Calculations on SrCoO2 (I-42d) with DFT (r2SCAN) yield a density ρ of 5.36 g/cc and a cohesive energy (E_coh) of 5.03 eV per atom.
In experiments on VO2 (P21/c), the density is 4.65 g/cm³ (specific gravity) and the cohesive energy is 5.96 eV per atom (heats of formation). Calculations on vanadium(IV) oxide (P-31m) with DFT (r2SCAN) yield a density ρ of 4.83 g/cc, a cohesive energy (E_coh) of 6.04 eV per atom and a DOS(EF) of 0.40 per eV per atom.
With DFT (r2SCAN), we obtain for Co2Rh2Pt (P4_12_12) a density ρ of 13.09 g/cc, a cohesive energy (E_coh) of 5.26 eV per atom and a DOS(EF) of 0.863 per eV per atom.
With DFT (PBE), we obtain for K2SiH7 (R-3m) a density ρ of 1.50 g/cc, an energy above the convex hull of competing phases of 24 meV per atom and a cohesive energy (E_coh) of 2.35 eV per atom.
With DFT (PBE), we obtain for NaCrTe2 (R-3m) a density ρ of 5.15 g/cc, an energy above the convex hull of competing phases of -9 meV per atom and a cohesive energy (E_coh) of 3.01 eV per atom.
With r2SCAN+rVV10, we obtain for K5NaP2 (Pmmn) a density ρ of 1.82 g/cc, an energy above the convex hull of competing phases of 9 meV per atom and a cohesive energy (E_coh) of 1.98 eV per atom.
With DFT (r2SCAN), we obtain for Na2ZrS3 (C2/m) a density ρ of 3.05 g/cc and a cohesive energy (E_coh) of 4.47 eV per atom.
With r2SCAN+D4, we obtain for IrTe6Br3 (R-3c) a density ρ of 6.34 g/cc and an energy above the convex hull of competing phases of -34 meV per atom.
With r2SCAN+rVV10, we obtain for Cs2Nb3Tc3S6 (P-6) a density ρ of 5.16 g/cc and a cohesive energy (E_coh) of 5.38 eV per atom.
Calculations on KBiFe2O5 (C2/c) with r2SCAN+U yield a density ρ of 5.40 g/cc and an energy above the convex hull of competing phases of 17 meV per atom.
With r2SCAN+rVV10, we obtain for Cs3Tl2Cl5 (Cmmm) a density ρ of 5.21 g/cc, an energy above the convex hull of competing phases of 13 meV per atom and a cohesive energy (E_coh) of 3.24 eV per atom.
When InSe (phase not stated) is measured, the density is 5.55 g/cm³. Calculations on InSe (C2/m) with vdW-DF3-opt2 yield a density ρ of 5.10 g/cc and an energy above the convex hull of competing phases of 42 meV per atom.
With r2SCAN+rVV10, we obtain for KCuSe (P2_1/c) a density ρ of 4.14 g/cc and a cohesive energy (E_coh) of 3.32 eV per atom.
Calculations on Ta3IrB4 (Pmmm) with DFT (PBE) yield a density ρ of 14.69 g/cc, an energy above the convex hull of competing phases of 48 meV per atom, a cohesive energy (E_coh) of 7.78 eV per atom and a DOS(EF) of 0.51 per eV per atom.
With r2SCAN+rVV10, we obtain for HoScO2Cl2 (P21/m) a density ρ of 5.31 g/cc.
Calculations on La2CuGaO6 (P21/c) with DFT (r2SCAN) yield a density ρ of 7.16 g/cc, an energy above the convex hull of competing phases of 36 meV per atom and a cohesive energy (E_coh) of 5.74 eV per atom.
Calculations on Heusler LuCu2In (Fm-3m) with DFT (r2SCAN) yield a density ρ of 10.09 g/cc, an energy above the convex hull of competing phases of 41 meV per atom, a cohesive energy (E_coh) of 3.96 eV per atom and a DOS(EF) of 0.32 per eV per atom.
Calculations on Na2Gd7C4F7 (R-3m) with DFT (PBE) yield a density ρ of 6.74 g/cc, an energy above the convex hull of competing phases of 94 meV per atom, a cohesive energy (E_coh) of 5.34 eV per atom and a DOS(EF) of 0.02 per eV per atom.
Calculations on TaVO3(OH) (P2_1) with r2SCAN+rVV10 yield a density ρ of 7.14 g/cc, an energy above the convex hull of competing phases of 73 meV per atom and a cohesive energy (E_coh) of 6.35 eV per atom.
Calculations on CsPaS3 (P63/mmc) with r2SCAN+rVV10 yield a density ρ of 4.82 g/cc, an energy above the convex hull of competing phases of 26 meV per atom and a cohesive energy (E_coh) of 5.19 eV per atom.
With DFT (r2SCAN), we obtain for TiMn2Fe4Ga6 (Immm) a density ρ of 7.40 g/cc, a cohesive energy (E_coh) of 3.82 eV per atom and a DOS(EF) of 0.379 per eV per atom.
Calculations on PtBi2I (Pmma) with DFT (r2SCAN) yield a density ρ of 10.13 g/cc, an energy above the convex hull of competing phases of 234 meV per atom, a cohesive energy (E_coh) of 3.00 eV per atom and a DOS(EF) of 0.60 per eV per atom.
Experimentally, SrNb2O6 (monoclinic, P21/c) has a density of 5.11 g/cm³ (298 K). Calculations on strontium metaniobate (Pmm2) with DFT (r2SCAN) yield a density ρ of 4.89 g/cc, an energy above the convex hull of competing phases of 66 meV per atom and a cohesive energy (E_coh) of 6.59 eV per atom.
With r2SCAN+U, we obtain for manganese(III) oxychloride (P2_1/m) a density ρ of 3.39 g/cc and an energy above the convex hull of competing phases of 53 meV per atom.
With DFT (r2SCAN), we obtain for ScMgCu4Si4 (P4/mmm) (no spin) a density ρ of 4.93 g/cc, a cohesive energy (E_coh) of 4.30 eV per atom and a DOS(EF) of 0.25 per eV per atom.
Calculations on K2NiO2 (Cmmm) (NM calculation) with r2SCAN+rVV10 yield a density ρ of 3.85 g/cc and a cohesive energy (E_coh) of 3.81 eV per atom.
Calculations on Li2RaZnAs2 (P3m1) with DFT (r2SCAN) yield a density ρ of 5.72 g/cc, an energy above the convex hull of competing phases of -9 meV per atom and a cohesive energy (E_coh) of 2.85 eV per atom.
With r2SCAN+U, we obtain for LiMoO2 (P-1) (NM calculation) a density ρ of 6.07 g/cc.
With DFT (r2SCAN), we obtain for SrAgP (I41md) a density ρ of 5.29 g/cc, an energy above the convex hull of competing phases of 61 meV per atom and a cohesive energy (E_coh) of 3.51 eV per atom.
Calculations on AgAsSe2 (R-3m) with DFT (r2SCAN) yield a density ρ of 6.60 g/cc, an energy above the convex hull of competing phases of 69 meV per atom and a cohesive energy (E_coh) of 2.78 eV per atom.
With DFT (r2SCAN), we obtain for Lu3Pt5Al6 (R-3m) a density ρ of 10.47 g/cc, an energy above the convex hull of competing phases of 129 meV per atom, a cohesive energy (E_coh) of 5.56 eV per atom and a DOS(EF) of 0.47 per eV per atom.
Calculations on Li2B2S5 (Cmcm) with DFT (r2SCAN) yield a density ρ of 1.82 g/cc, an energy above the convex hull of competing phases of 7 meV per atom and a cohesive energy (E_coh) of 4.19 eV per atom.